[r2SCAN shifted to the HSE06 gap] CuTi2O10P2 [P2_1/c]: E_onset (direct absorption, α = 1/μm) = 4.12 eV, theoretical absorption onset relative to the band gap = 0.09 eV, E_onset (direct absorption, α = 10/μm) = 5.43 eV, linear absorption coefficient (direct transitions, 589 nm) = 0.00 per μm, ideal solar cell efficiency for a 0.5 μm thick absorber with direct absorption only = 0.0 %
[r2SCAN] CaY3Pd4 [P4/mmm]: electric field gradient Vzz at Ca = -0.03 ×10²¹ V/m²
[r2SCAN+U] CsBa2MoF8 (cesium barium molybdenum fluoride) [P2/m]: electron effective mass m* = 0.61 mₑ
[r2SCAN] Nb7P4 (niobium phosphide) [C2/m]: PDOS(EF) of niobium 4d orbitals per eV per atom of Nb = 0.73, PDOS(EF) of phosphorus 3p orbitals per eV per atom of P = 0.089
[r2SCAN] Ba-Rh-Pd-Zn compound Ba2RhPdZn6 [Fm-3m]: plasma energy = 3.51 eV, Fermi-surface rms average of vF = 6.07 ×10⁵ m/s, ρ0λ product = 27.5 ×10⁻¹⁶ Ω m²
[r2SCAN] Ca-Zn compound CaZn13 [Fm-3c]: electric field gradient Vzz at Ca = 0.00 ×10²¹ V/m²
[r2SCAN+U] SrFe3(P2O7)2 [P21/c]: K0 = 96 GPa
[r2SCAN] ordered Zr0.5Ti0.5Ir [P4/mmm]: DOS(EF) (with SOC) = 0.63 per eV per atom, atomization energy per atom with SOC = 6.70 eV per atom